Simulation summary

Formula; Space group; System; Method; Remark; Vacuum work function [eV]
AuCu3Al2 (001); I4_1/amd; thickness t = 5.7 Å; r²SCAN; doubtful; 4.6